Calculated properties

RPBE on rescaled rev-vdW-DF2 geometries predicts that one I-for-Si substitution 0.4 Å deep in ZrSi₂(021) with Si termination (axes c < a < b, I relaxes off the site) (remark: the same calculation in rev-vdW-DF2 missed its lab check on pure metals) has a substitutional formation energy E_f (μ_I from gaseous HI minus 1/2 H₂, μ_Si from bulk solid Si) of -1.06 eV and an E_seg (vs. equivalent site 5.3 Å deep, negative when this site is preferred) of -3.67 eV.

r2SCAN ΔSCF on HSE06 geometries predicts that a Si atom (bonded to 4 N at 1.72 to 1.94 Å; 0.0 Å from the defect's centre; 0.6 Å into the amorphous Si3N4 from the interface at the N face (000-1) of Al0.25Ga0.75N) at a Si dangling bond (backed by three N) (charge +1; 0.6 Å into the amorphous Si3N4 from the interface at the N face (000-1) of Al0.25Ga0.75N) in a stack of Si₃N₄ on polar-face Al₀.₂₅Ga₀.₇₅N (remark: atoms' shifts narrowly missed their lab check; one small model of the interface; the frozen core made Si's shifts 12% too large in test molecules) has a Si 2p binding energy shift with respect to the same atom without the defect of 0.99 eV.

r2SCAN+rVV10 predicts that the etch reaction NiF2(s) + Hhfac(g) → NiF(hfac)(g) + HF(g) of NiF₂(s) [P42/mnm] has an overall ΔE per removed atom of 2.73 eV.

rev-vdW-DF2 gives the reaction NiCl* → Ni* + Cl* on Ni-terminated δ-Ni2Si(100) (axes b < a < c) a breaking Ni-Cl bond distance at the TS of 3.02 angstrom, a TS imaginary mode frequency with a frozen slab (absolute value) of 32 1/cm, a net Bader charge on the adsorbate in the activated complex of -0.53 e and a zero-point energy contribution to the forward activation barrier of -0.01 eV.

LAK on r2SCAN geometries gives an O atom (bonded to 3 Ga; 3.15 Å from the defect) at interstitial H (charge -1; as H on metal; nearest metals Zn at 1.7 Å, In at 1.9 Å, Ga at 2.9 Å, In at 3.1 Å and Ga at 3.5 Å) in InGaZnO₄ quenched into the amorphous state at 270 K ps⁻¹ (remark: such values missed their lab check; a learned potential made the glass; usually not the lowest form at this charge; includes a lasting rearrangement of the glass) a ¹⁷O NMR quadrupolar coupling parameter C_Q of 5.01 MHz.

rev-vdW-DF2 gives the splitting of adsorbed Al(N(CH₃)₂)3Br into surface-bound Al(N(CH₃)₂)3 and one bromine adatom on the aluminum-terminated (110) face of Al₃Ta a breaking Al-Br bond distance at the TS of 3.03 angstrom, a TS imaginary mode frequency with a frozen slab (absolute value) of 54 1/cm, a net Bader charge on the adsorbate in the activated complex of -1.22 e and a zero-point energy contribution to the forward activation barrier of -0.04 eV.

DD-PBE0 on r2SCAN+rVV10 geometries gives Ca4 O10 Ti3 [#14] (remark: the Ruddlesden-Popper cell can't hold tilts that may lower it) a theoretical Eg of 4.1 eV.

PBE0-D3(BJ) gives gaseous [Ta(OMe)5]2 a shortest centre–ligand Ta–O bond length of 1.888 angstrom, an upper end of the range of central Ta to ligand O distances of 2.146 angstrom, an intrinsic atomic orbital partial charge on the central tantalum of 1.83 e, an atoms-in-molecules (AIM) charge of the central Ta atom of 3.06 e and an interatomic distance between the two central atoms of 3.475 angstrom.

scalar-relativistic CCSD(T) predicts that an isolated pair of neutral O and In atoms (lowest electronic state found, head-on collision, by centre-of-mass energy) (remark: not checked against measurements) has a closest-approach distance at 1 eV of 1.486 angstrom, a closest-approach distance at 3 eV of 1.431 angstrom, a closest-approach distance at 10 eV of 1.309 angstrom, a closest-approach distance at 30 eV of 1.137 angstrom, a closest-approach distance at 100 eV of 0.893 angstrom and a closest-approach distance at 300 eV of 0.672 angstrom.

r²SCAN predicts that a hydrogen–germanium defect pair (Hᵢ–Ge_Al) in corundum (Al₂O₃) (charge -2, C3 symmetry, local vibrational mode: the 2nd highest of 2, a bend or wag of H across its bonds to Ge and Al, 2-fold degenerate) has a fractional contribution of the defect's hydrogen atom to the kinetic energy of the mode of 0.93.

optB86b-vdW on r2SCAN geometries predicts that vacancy-assisted aluminum migration in Mo1 P1 [#187] (P sublattice, paired with V_P, rich limits at the elemental references or the onset of spontaneous vacancy formation, other compounds not considered) (remark: the same calculation in r2SCAN missed its lab check; diffusion in real samples may be far faster) has an activation energy of diffusion with equilibrium vacancies, Mo-rich of 3.68 eV and an activation energy of diffusion with equilibrium vacancies, P-rich of 5.06 eV.

LAK + Landauer transport gives the (314̄4) twin boundary in hexagonal close-packed ruthenium (remark: the same calculation in r2SCAN missed its lab check) an area-specific resistance of 0.610 fΩ m², a 1 − T̄ (T̄ = mean electron transmission probability) of 50.4 % and an area-normalised Landauer conductance, G/A of 0.8260 ×10¹⁵ S/m².

BEEF-vdW on rev-vdW-DF2 geometries predicts that an ordered monolayer of the sulfonic acid C12H26O3S (R-SO3H → RSO3* + ½ H2, R = dodecyl) on bare Cu(100) (5.26 molecules per nm², 2 per cell) (remark: this kind of calculation missed its lab check; such changes were mostly too negative) has a work function change upon coating of -1.30 eV.

RPBE//rev-vdW-DF2 gives the reaction C2* → 2 C* on Ru/Si-terminated CsCl-type RuSi(110) (remark: the surface itself rearranges; only an estimate, as no saddle converged) a barrier height from the adsorbed reactant to the transition state of 1.57 eV.

r²SCAN predicts that In2O3 (Ia-3) with La on 6.25% of the In sites (1.9×10²¹ cm⁻³) (periodic array of neutral dopants, site beside 6 O, at the undoped r2SCAN lattice, site symmetry 2) (remark: not checked against measurements; another form is close in energy, and other methods may prefer it) has an average bond length around La of 2.361 angstrom, a minimum nearest-neighbour distance of La of 2.291 angstrom, a longest La nearest-neighbor bond length of 2.420 angstrom, a displacement of the La atom from its ideal lattice site of 0.03 angstrom, a mean nearest-neighbour distance at the substitution site in the pristine host of 2.189 angstrom and an average linear lattice strain if the cell were allowed to relax of 0.772 %.

scalar-relativistic MP2 predicts that a neutral C atom interacting with a neutral Rb atom in vacuum (lowest electronic state found, head-on collision, vs. center-of-mass energy) (remark: not checked against measurements) has a closest-approach distance at 1 eV of 1.844 angstrom, a closest-approach distance at 3 eV of 1.633 angstrom, a closest-approach distance at 10 eV of 1.334 angstrom, a closest-approach distance at 30 eV of 1.086 angstrom, a closest-approach distance at 100 eV of 0.833 angstrom and a closest-approach distance at 300 eV of 0.599 angstrom.

LAK on r2SCAN geometries gives Bi-doped SnO₂ (P42/mnm, 4.17% of Sn sites substituted, 1.1×10²¹ cm⁻³) (non-SOC calculation, ordered array of neutral impurities, host at its undoped r2SCAN lattice constants) (remark: not checked against measurements; its carriers are neither clearly free nor bound) a VBM shift upon doping, with host-core alignment of -0.017 eV, a retained spectral weight at the valence band maximum (VBM) of 99 %, a bismuth character of the valence band edge of 0.0 % and a VB edge exchange splitting (minority spin minus majority spin) of 0.021 eV.

harmonic transition-state theory on RPBE//rev-vdW-DF2 gives O₃* dissociation to O₂* + O* at the (111) surface of nickel (remark: it probably has a faster way to split; no saddle, as the path falls straight to the products) a log10 of the reverse reaction rate per site in s⁻¹ at unit coverages and 300 °C of -9.6 and a log10 of the reactive sticking coefficient at 300 °C of 0.0.

r2SCAN+rVV10//rev-vdW-DF2 gives the reaction W((CH3)3CN)2(N(CH3)2)2(g) + 4 SiH3Cl(g) → WSi2(s) + 2 CH3C(CH2)CH3(g) + 2 CH3NCH2(g) + 2 SiCl2(g) + 5 H2(g) + 2 NH3(g) (remark: this method missed its lab check, putting depositions too far uphill) an electronic contribution to the reaction energy of 4.76 eV, a Gibbs reaction energy at 200 °C, all gases at 1 bar each of -0.97 eV, a Gibbs reaction energy at 300 °C, all gases at 1 bar each of -2.07 eV and a Gibbs reaction energy at 400 °C, all gases at 1 bar each of -3.18 eV.

r2SCAN+rVV10 predicts that a T-phase (P42/nmc) HfO₂ (101) film with 5 layers of metal ions and vacuum on both sides (top and bottom surfaces each with 2 O swapped for as many NH per 45 Å², Miller indices of the 3.6 × 3.6 × 5.2 Å cell) (remark: not checked against measurements; it may have no barrier to the lower form; only metastable) has an average bond length d_avg in cation layer 1 from the surface (mean of both sides of the slab) of 2.178 angstrom, an average bond length d_avg in cation layer 2 from the surface (mean of both sides of the slab) of 2.150 angstrom and an average bond length d_avg in cation layer 3 from the surface (mean of both sides of the slab) of 2.150 angstrom.

ωB97M-V//PBE0-D3(BJ) predicts that the gas-phase reaction [Li(NEt2)]2 → 2 Li(NEt2) (remark: not checked against measurements) has an enthalpy of dissociation at 298 K of 211.7 kJ/mol, a reaction free energy at 298 K and 1 bar of 161 kJ/mol, a reaction free energy at 500 K and 1 bar of 124 kJ/mol and a reaction free energy at 700 K and 1 bar of 88 kJ/mol.

rev-vdW-DF2//r2SCAN+rVV10 gives acetylacetone (enol) adsorbed on hydroxylated wurtzite ZnO(10-10), with 3.0 terminal OH, 3.0 bridging OH and 3.0 H2O per nm² (coverage 0.75 × 10¹⁴ cm⁻², molecular state) (remark: not checked against measurements; at best metastable, as a reacted form is lower in r2SCAN+rVV10) an electronic adsorption energy ΔE_ads, exothermic negative of -0.58 eV.

harmonic transition-state theory on RPBE//rev-vdW-DF2 predicts that the reaction Mo(CO)2(NO)* → Mo(CO)2* + NO* on Mo(111) has a log10 of the rate constant of the forward reaction in s⁻¹ at 200 °C of 10.7, a log10 of the rate constant of the forward reaction in s⁻¹ at 300 °C of 11.1, a log10 of the rate constant of the forward reaction in s⁻¹ at 400 °C of 11.4 and a log10 of the reverse reaction rate per site in s⁻¹ at unit coverages and 300 °C of 12.2.

HSE06 ΔSCF on r2SCAN geometries gives an In atom (with a share of the trapped electrons; neighbours O at 2.08, 2.12 and 2.15 Å; nearest metal In at 2.77 Å; 4.23 Å from the defect) at interstitial H (charge -1; as a hydroxyl; nearest metals Ga at 2.5 Å, Zn at 2.7 Å, In at 2.8 Å, Ga at 3.4 Å and Zn at 3.6 Å) in amorphous 1:1:4 indium-gallium-zinc oxide (remark: not checked against measurements; a learned potential made the glass; metals trap two of the electrons, and in HSE06 such forms are almost never as stable as charge +1; includes a lasting rearrangement of the glass; without the cell's charged background, about 0.2 eV higher per unit of positive charge) an In 3d core-level shift (CLS) from the mean In binding energy in the pristine film of -0.47 eV.